{"compound": "intermetallic Ti7Mn2", "space_group": "C2/m", "method": "r²SCAN", "elastic constant C46 [GPa]": -8.6}
{"compound": "ordered Ba0.5Sr0.5Y2O4", "space_group": "Pmc21", "method": "r²SCAN", "elastic constant C44 [GPa]": 61.7, "elastic constant C55 [GPa]": 57.6, "elastic constant C66 [GPa]": 65.9}
{"compound": "Ba2GdMoO6", "space_group": "C2/m", "method": "r²SCAN+U", "elastic constant C11 [GPa]": 272, "elastic constant C12 [GPa]": 82.2, "elastic constant C13 [GPa]": 59.2, "elastic constant C22 [GPa]": 281, "elastic constant C23 [GPa]": 85.7, "elastic constant C33 [GPa]": 253}
{"compound": "Fe8Al3", "space_group": "R-3m", "method": "r²SCAN", "remark": "elastically unstable", "elastic constant C11 [GPa]": 246, "elastic constant C12 [GPa]": 136, "elastic constant C13 [GPa]": 61.7, "elastic constant C33 [GPa]": 319, "elastic constant C44 [GPa]": 35.1, "elastic constant C14 [GPa]": -67.6}